At the r2SCAN+U level, LiSbSiO₄ (P2₁) shows an average volume per atom of 13.6 Å3/atom.
At the r2SCAN level, Gd2Ni2Sn (Immm) shows a magnetic moment per atom of 2.92 μB per atom.
At the r2SCAN+rVV10 level, intermetallic CsRbMg₂Bi₂ (P4mm) shows a computed bandgap of 0.88 eV.
At the r2SCAN level, K₄Cu₂Sb₃Te₈ (C2/m) (without spin polarization) shows an average volume per atom of 33.0 Å3/atom.
According to r2SCAN, the silver gold phosphide Ag₃AuP₆ (P1̄) has an electronic contribution to the dielectric constant from r2SCAN of 13.34.
According to G0W0 with spin-orbit coupling, tantalum borate (TaBO₄) (I4₁/a) has a computed bandgap of 4.93 eV.
At the r2SCAN level, RuVO4 (Cmmm) shows a magnetic moment per atom of 0.15 μB per atom.
According to r2SCAN, the sodium lanthanum hafnium sulfide NaLaHf₂S₆ (C2/m) has a formation energy of -1.90 eV per atom.